Simulation summary

We ran r2SCAN on LiTi8C7O2 [P-3m1] and found that its minimum directional plasma frequency is 0.69 eV, its maximum plasma frequency over all directions is 3.45 eV, its plasma frequency along the a axis is 3.45 eV, its ħω_p,b is 3.45 eV, its ħω_p,c is 0.69 eV and its rms Fermi velocity is 3.64 10⁵ m/s.

We ran r2SCAN on LiCu2Sn [P63/mmc] and found that its minimum directional plasma frequency is 6.00 eV, its maximum plasma frequency over all directions is 6.41 eV, its plasma frequency along the a axis is 6.00 eV, its ħω_p,b is 6.00 eV, its ħω_p,c is 6.41 eV and its rms Fermi velocity is 10.17 10⁵ m/s.

We ran PBEsol on the titanium nickel phosphide Ti3Ni20P6 [No. 225] and found that its minimum directional plasma frequency is 1.53 eV, its maximum plasma frequency over all directions is 1.53 eV, its rms Fermi velocity is 1.13 10⁵ m/s, its resistivity–mean free path product is 26.9 10⁻¹⁶ Ω m², its resistivity × electron MFP, best axis is 26.9 10⁻¹⁶ Ω m² and its ρ × λ (worst-case axis) is 26.9 10⁻¹⁶ Ω m².

We ran PBEsol on Ti2GaN [P63/mmc] and found that its minimum directional plasma frequency is 3.62 eV, its maximum plasma frequency over all directions is 3.68 eV, its plasma frequency along the a axis is 3.62 eV, its ħω_p,b is 3.62 eV, its ħω_p,c is 3.68 eV and its rms Fermi velocity is 3.96 10⁵ m/s.

We ran r2SCAN+rVV10 on K2HfTe2Cl [No. 164] and found that its minimum directional plasma frequency is 0.14 eV, its maximum plasma frequency over all directions is 3.29 eV, its plasma frequency along the a axis is 3.29 eV, its ħω_p,b is 3.29 eV, its ħω_p,c is 0.14 eV and its rms Fermi velocity is 4.95 10⁵ m/s.

When ZnSb3O8 [No. 71] is calculated with r2SCAN, the minimum directional plasma frequency is 2.80 eV, the maximum plasma frequency over all directions is 3.53 eV, the plasma frequency along the a axis is 3.20 eV, the ħω_p,b is 2.80 eV, the ħω_p,c is 3.53 eV and the rms Fermi velocity is 7.06 10⁵ m/s.

We ran r2SCAN on Pd2CuZn2Al intermetallic [No. 26] and found that its minimum directional plasma frequency is 6.77 eV, its maximum plasma frequency over all directions is 7.17 eV, its plasma frequency along the a axis is 6.77 eV, its ħω_p,b is 7.07 eV, its ħω_p,c is 7.17 eV and its rms Fermi velocity is 9.18 10⁵ m/s.

When Mn2NTe [No. 129] is calculated with r2SCAN, the minimum directional plasma frequency is 0.27 eV, the maximum plasma frequency over all directions is 3.20 eV, the plasma frequency along the a axis is 3.20 eV, the ħω_p,b is 3.20 eV, the ħω_p,c is 0.27 eV and the rms Fermi velocity is 3.87 10⁵ m/s.

When the tantalum vanadium nitride TaVN [No. 129] is calculated with r2SCAN, the minimum directional plasma frequency is 2.63 eV, the maximum plasma frequency over all directions is 6.02 eV, the plasma frequency along the a axis is 6.02 eV, the ħω_p,b is 6.02 eV, the ħω_p,c is 2.63 eV and the rms Fermi velocity is 5.45 10⁵ m/s.

When CoRhAl6 [P-6m2] is calculated with r2SCAN, the minimum directional plasma frequency is 3.73 eV, the maximum plasma frequency over all directions is 4.14 eV, the plasma frequency along the a axis is 4.14 eV, the ħω_p,b is 4.14 eV, the ħω_p,c is 3.73 eV and the rms Fermi velocity is 7.44 10⁵ m/s.

When the rhodium palladium germanide Rh4Pd4Ge [No. 139] is calculated with r2SCAN, the minimum directional plasma frequency is 4.24 eV, the maximum plasma frequency over all directions is 5.29 eV, the plasma frequency along the a axis is 4.24 eV, the ħω_p,b is 4.24 eV, the ħω_p,c is 5.29 eV and the rms Fermi velocity is 3.19 10⁵ m/s.

We ran r2SCAN on the tin bismuth antimonide SnBi2Sb2 [No. 164] and found that its minimum directional plasma frequency is 2.06 eV, its maximum plasma frequency over all directions is 2.60 eV, its plasma frequency along the a axis is 2.60 eV, its ħω_p,b is 2.60 eV, its ħω_p,c is 2.06 eV and its rms Fermi velocity is 6.04 10⁵ m/s.